{"formula": "AlCuSTe", "sg": "I212121, No. 24", "case": "substitutional Cd on the Al site, 1 out of 8", "xc": "HSE06", "calculated widest gap in the density of states around EF [eV]": 1.517, "calculated HOMO-LUMO energy gap ΔEHL [eV]": 0.000}
{"formula": "ordered Mg0.125Zn0.875O", "sg": "C2, No. 5", "xc": "HSE06", "calculated widest gap in the density of states around EF [eV]": 2.709, "calculated HOMO-LUMO energy gap ΔEHL [eV]": 2.709}
{"formula": "Al2Sr3P4", "sg": "C2/c, No. 15", "xc": "DD-r²SCANH", "calculated widest gap in the density of states around EF [eV]": 2.276, "calculated HOMO-LUMO energy gap ΔEHL [eV]": 2.276}
{"formula": "NbTaO5", "sg": "Cc, No. 9", "case": "neutral Nb-site vacancy, supercell of 28 atoms", "xc": "PBEsol", "remark": "doubtful", "calculated widest gap in the density of states around EF [eV]": 1.117}
{"formula": "ordered In0.8Al0.2Sb", "sg": "F222, No. 22", "xc": "r²SCAN+D4", "calculated widest gap in the density of states around EF [eV]": 0.434, "calculated HOMO-LUMO energy gap ΔEHL [eV]": 0.434}
{"formula": "AgAlO2 (silver aluminium oxide)", "sg": "P63/mmc, No. 194", "case": "substitutional Li on the Al site, 1 out of 8", "xc": "HSE06", "calculated widest gap in the density of states around EF [eV]": 2.208, "calculated HOMO-LUMO energy gap ΔEHL [eV]": 0.052, "total spin magnetic moment of the cell [Bohr magnetons]": 2, "maximum local spin moment [Bohr magnetons]": 0.184, "expt.": "undoped AgAlO2 (β, cristobalite type): band gap 2.95 eV"}
{"formula": "RhRb2F6", "sg": "P-3m1, No. 164", "xc": "r²SCAN0", "remark": "doubtful", "calculated widest gap in the density of states around EF [eV]": 3.499}
{"formula": "CdIn2O4 (cadmium indium oxide)", "sg": "I41/amd, No. 141", "case": "substitutional Ta on the Cd site, 1 out of 4", "xc": "SG4", "calculated widest gap in the density of states around EF [eV]": 0.706, "calculated HOMO-LUMO energy gap ΔEHL [eV]": 0.000}
{"formula": "hexagonal potassium lithium sulphate", "case": "substitutional Cl on the O site (2-fold site), 1 out of 24", "xc": "HSE03", "calculated widest gap in the density of states around EF [eV]": 2.754, "calculated HOMO-LUMO energy gap ΔEHL [eV]": 2.221, "total spin magnetic moment of the cell [Bohr magnetons]": 1, "maximum local spin moment [Bohr magnetons]": 0.163}
{"formula": "HfSiO4", "sg": "I41/amd", "xc": "M11", "calculated widest gap in the density of states around EF [eV]": 13.04, "calculated HOMO-LUMO energy gap ΔEHL [eV]": 13.04, "expt.": "HfSiO4 (amorphous): band gap 6.0 eV"}
{"formula": "zinc-blende GaP", "sg": "F-43m", "case": "Br substituting for P, 1 in 16", "xc": "r²SCAN+SOC", "calculated widest gap in the density of states around EF [eV]": 1.363, "calculated HOMO-LUMO energy gap ΔEHL [eV]": 0.000, "expt.": "undoped GaP (zinc blende, F-43m): band gap 2.26 eV (indirect)"}
{"formula": "Mg3CdO4", "sg": "Pmn21", "case": "Sb substituting for Mg (site 1 of 2), 1 in 12", "xc": "HSE06", "calculated widest gap in the density of states around EF [eV]": 2.377, "calculated HOMO-LUMO energy gap ΔEHL [eV]": 0.000}